## K₂AgAuTe₂ (112̄0) surface (space group P6̄m2), d_slab = 9.4 Å
r2SCAN+D4+SOC results
electron affinity (EA): 2.53 eV

## Zr₂TiCo₂Si₃ (space group Cmc2₁)
r2SCAN results
density ρ: 6.074 g cm⁻³
⟨d_NN⟩: 2.418 Å
lattice constant a: 3.755 Å
unit-cell parameter b: 9.930 Å
cell length c: 12.68 Å
Zr–neighbour distance averaged over the 15 closest atoms: 3.005 Å

## tungsten diphosphide (space group Cmc2₁), point defect Li(W), 1/12 substitution
N12 results
D(E) averaged from about 0.4 eV below to about 0.4 eV above E_F: 0.236 states/eV per atom

## KCr₅Se₈ (space group C2/m), neutral point defect Seᵢ, periodic cell with 28 atoms
HSE03 results
calculated max. energy gap near E_F: 0.409 eV
calculated highest occupied to lowest unoccupied eigenvalue gap: 0.409 eV
total magnetic moment per cell: 30 Bohr magnetons
largest atomic spin magnetic moment: 3.231 Bohr magnetons

## In₃Al₂N₃As₂ (space group Cm), neutral point defect v(N) (site 2 of 3), periodic cell with 30 atoms
GAM results
D(E) averaged from about 0.4 eV below to about 0.4 eV above E_F: 0.196 states/eV per atom

## Ti2Si3 (space group Fmmm), V substituting for Ti (11-fold site), 1 in 12
PBEsol results
D(E) averaged from about 0.4 eV below to about 0.4 eV above E_F: 0.395 states/eV per atom

## AuAgIn, (001) film, about 9 Å thick, with Cu for the outermost Au
mBEEF results
remark: doubtful
electron work function: 4.31 eV

## RhNiCuGa, (110) slab, with a thickness of about 8 Å
r2SCAN results
remark: doubtful
D(E) averaged from about 0.2 eV below to about 0.2 eV above E_F: 0.701 states/eV per atom

## As₂SO₂ (space group C2)
r2SCAN+D3(BJ) results
calculated energy band gap: 2.77 eV

## TaV₂N₃ (space group R32)
LAK results
volume per atom: 9.6 Å³ per atom

## V₂MnRu₃ (space group P4/mmm)
r2SCAN results
remark: not the ground state
lowest optical-branch frequency at the BZ center (negative for an imaginary mode): 120.2 cm⁻¹

## Ti3CrC4 (space group R-3m), neutral C vacancy (next to 6 Ti), 32-atom cell
r2SCAN+rVV10 results
D(E) averaged from about 0.4 eV below to about 0.4 eV above E_F: 0.365 states/eV per atom
spin polarization near E_F: 42.62 %
total magnetic moment per cell: 6.7 Bohr magnetons
largest atomic spin magnetic moment: 1.866 Bohr magnetons

## Al₂BAs₃ (space group I4̄m2), point defect Si(B), 1/5 substitution
HSE06 results
remark: doubtful
total magnetic moment per cell: 0.250 Bohr magnetons
largest atomic spin magnetic moment: 0.024 Bohr magnetons

## TiTaNb6 (space group Amm2), neutral Ta vacancy, 32-atom cell, from the pure elements
HSE06 results
remark: doubtful: it includes the strain energy of another functional's geometry
defect formation energy: 2.58 eV

## CsCrTe2 (space group R-3m)
PBEsol results
conduction-band effective mass: 0.27 m₀

## Mo₃MnGa₂C₂ (space group P3m1)
SOGGA results
remark: doubtful: it includes the strain energy of another functional's geometry
E_f: -0.20 eV per atom

## ZnWN₂ (112̄0) surface (space group P6₃/mmc), d_slab = 5.8 Å
r2SCAN results
surface energy per unit area: 2.72 J/m2

## W₃MoSe₄Te₄ (space group P6̄m2), point defect Ta(Mo), 1/4 substitution
SevenNet-l3i5 (machine-learned potential) results
remark: doubtful: it includes the strain energy of another functional's geometry
substitution energy: -0.57 eV

## MgIr₄ (110) surface (space group I4/m), d_slab = 17.2 Å
HSE06 results
calculated energy band gap: 0.00 eV

## Ir₂NiGe₄ (space group C2/m)
BEEF-vdW results
D(E) averaged from about 0.2 eV below to about 0.2 eV above E_F: 0.352 states/eV per atom

## CdSbP (100) surface (space group C2), d_slab = 4.4 Å
LDA results
calculated minimum vertical band gap: 1.121 eV

## PtNi₈ (110) surface (space group I4/mmm), d_slab = 10.6 Å
PBEsol results
D(E) averaged from about 0.2 eV below to about 0.2 eV above E_F: 1.628 states/eV per atom
spin polarization near E_F: -75.63 %
largest atomic spin magnetic moment: 0.764 Bohr magnetons

## wolframite-type scandium orthotantalate, point defect Lu(Sc), 1/4 substitution
PET-OMat-S+D3(BJ) (machine-learned potential) results
substitution energy: -0.56 eV

## RbGaBiH (space group P3m1), neutral point defect v(Bi), 36-atom cell, μ_i = μ_i(pure element)
PBEsol results
remark: doubtful
defect formation energy: 2.20 eV

## ScIrGa (space group Pnma)
PET-MAD-S 1.6 (machine-learned potential) results
shear modulus (VRH average): 38.43 GPa
Young's modulus E in the Hill approximation: 105.5 GPa
Poisson's ratio (Hill): 0.372
polycrystalline P-wave velocity: 4.339 km/s
shear sound speed (polycrystalline): 1.958 km/s
θ_D^el: 255.9 K

## Ti₅Mo₃ (space group P4/mmm)
HSE06 results
remark: doubtful: it includes the strain energy of another functional's geometry
E_f: 0.00 eV per atom

## Cu2HgSiS4 (space group Pmn21)
LDA results
calculated max. energy gap near E_F: 0.465 eV
calculated highest occupied to lowest unoccupied eigenvalue gap: 0.465 eV

## Sr₆TaO₈ (space group Fm3̄m), point defect Pb(Sr), 1/12 substitution
r2SCAN results
substitution energy: 2.32 eV

## HfNb₃Mo₂N₆ (space group P3m1), point defect Cr(Mo) (site 2 of 2), 1/8 substitution
PBEsol results
D(E) averaged from about 0.4 eV below to about 0.4 eV above E_F: 0.387 states/eV per atom
spin polarization near E_F: 5.17 %
total magnetic moment per cell: 1.928 Bohr magnetons
largest atomic spin magnetic moment: 1.934 Bohr magnetons

## Cs₃K₂AuAs₂ (112̄0) surface (space group R3̄m), d_slab = 14.9 Å
HISS results
calculated energy band gap: 0.80 eV

## Mn₂ZnGa₉ (space group P1), intermediate pair configuration
r2SCAN results
D(E) averaged from about 0.4 eV below to about 0.4 eV above E_F: 0.458 states/eV per atom
spin polarization near E_F: -39.23 %
total magnetic moment per cell: 11.99 Bohr magnetons
largest atomic spin magnetic moment: 3.140 Bohr magnetons

## Na2CdBrCl3 (space group Amm2)
HSE06 results
remark: doubtful: it includes the strain energy of another functional's geometry
excess enthalpy over a mechanical mixture of Cmmm Na₂CdBr₄ and Cmmm Na₂CdCl₄: -3.201 meV per atom